decomposition of surface-bound MoO₂Br₂ to surface-bound MoOBr₂ and O on Mo(321) with 10.8 coadsorbed H atoms per nm², A = 1.11 nm² / harmonic transition-state theory on optB88-vdW//rev-vdW-DF2 (remark: the same calculation in rev-vdW-DF2 missed its lab check on clean surfaces' barriers; may be too fast, as any rise to the separated fragments isn't counted; further bonds break past the saddle) / log10(sr) at 300 °C, with sr the reactive sticking coefficient without blocking by the layer 0.0